Calculated properties

Q: What does GFN1-xTB (tight binding) give for zinc-blende SnGe (at 2 GPa)?
A: The atomic volume is 27 Å³/atom.

Q: What does DFT (LDA) give for Pt3Cd [P-6m2]?
A: The DOS within ~0.2 eV of EF is 1.041 states/eV per atom and the average band velocity magnitude at EF is 3.864 10⁵ m/s.

Q: What does DFT (PBEsol) give for InAlPSb [R3m] (+2.4% uniaxial strain along [1-100])?
A: The strain energy per atom is 3.083 meV/atom and the uniaxial tensile stress (negative in compression) is 1.688 GPa.

Task: estimate the DFT (r2SCAN) result for SbNO [Cc] (+1% biaxial strain in the (001) plane, other dimensions held).
Answer: total (electronic + ionic) dielectric constant 7